Simulation summary

With DFT (r2SCAN), we obtain for Y4Rh3 in I-43d, #220 a modulus of elasticity in shear of 23.3 GPa, an E-modulus of 64.0 GPa, a Poisson's ratio σ of 0.38, a density of 7.01 g/cm^3, a bulk modulus of elasticity of 86.8 GPa and a universal anisotropy index A^U of 1.2.
Calculations on MnGaAl3 in Imma, #74 with DFT (r2SCAN) yield a modulus of elasticity in shear of 50.5 GPa, an E-modulus of 126 GPa, a Poisson's ratio σ of 0.25, a density of 4.33 g/cm^3, a bulk modulus of elasticity of 84.2 GPa and a universal anisotropy index A^U of 1.6.
With DFT (r2SCAN), we obtain for Ba2Fe2Si2C in C2/m, #12 a modulus of elasticity in shear of 28.8 GPa, an E-modulus of 71.1 GPa, a Poisson's ratio σ of 0.23, a density of 4.98 g/cm^3, a bulk modulus of elasticity of 43.6 GPa and a universal anisotropy index A^U of 0.89.
Calculations on C11H18N4S3 in P21 with r2SCAN+rVV10 yield a modulus of elasticity in shear of 5.3 GPa, an E-modulus of 13.8 GPa, a Poisson's ratio σ of 0.29, a density of 1.48 g/cm^3, a bulk modulus of elasticity of 10.8 GPa and a universal anisotropy index A^U of 1.3.
Calculations on Mg3TaIr4 in P4/mmm with DFT (r2SCAN) yield a modulus of elasticity in shear of 105 GPa, an E-modulus of 267 GPa, a Poisson's ratio σ of 0.27, a density of 14.2 g/cm^3, a bulk modulus of elasticity of 192 GPa and a universal anisotropy index A^U of 0.14.
With DFT (r2SCAN), we obtain for La2NiCuZn4 in Amm2, #38 a modulus of elasticity in shear of 29.0 GPa, an E-modulus of 76.9 GPa, a Poisson's ratio σ of 0.33, a density of 7.34 g/cm^3, a bulk modulus of elasticity of 71.9 GPa and a universal anisotropy index A^U of 1.1.
Calculations on Zr4Rh7Sn6 in Im-3m, #229 with DFT (r2SCAN) yield a modulus of elasticity in shear of 80.2 GPa, an E-modulus of 206 GPa, a Poisson's ratio σ of 0.29, a density of 9.59 g/cm^3, a bulk modulus of elasticity of 162 GPa and a universal anisotropy index A^U of 0.06.
Calculations on Cu3GeSeS3 in Cm, #8 with DFT (r2SCAN) yield a modulus of elasticity in shear of 31.7 GPa, an E-modulus of 84.4 GPa, a Poisson's ratio σ of 0.33, a density of 4.87 g/cm^3, a bulk modulus of elasticity of 82.8 GPa and a universal anisotropy index A^U of 0.93.